Calculated properties

O₂ on 1 ML Rh/Ir(111) (clean surface) by BEEF-vdW (VASP) -> energy barrier for O₂ dissociation 0.00 eV, dissociative adsorption energy of O₂ -3.47 eV, initial work function before O₂ adsorbs 5.21 eV
O₂ on O-precovered Rh(111) (θ_O = 3/8 ML, O away from the pair) by r2SCAN (our DFT code, free layers: 2, k points: 12, layers: 4) -> energy barrier for O₂ dissociation 0.00 eV, dissociative adsorption energy of O₂ -2.54 eV, initial work function before O₂ adsorbs 6.04 eV
O₂ on O-covered Ru(0001) (θ_O = 3/4 ML) by r2SCAN (VASP) -> energy barrier for O₂ dissociation 0.39 eV, dissociative adsorption energy of O₂ -3.27 eV, initial work function before O₂ adsorbs 6.41 eV
O₂ on O-covered Os(0001) (θ_O = 1/4 ML) by HSE06 (our DFT code) -> energy barrier for O₂ dissociation 0.00 eV, dissociative adsorption energy of O₂ -3.67 eV, initial work function before O₂ adsorbs 5.30 eV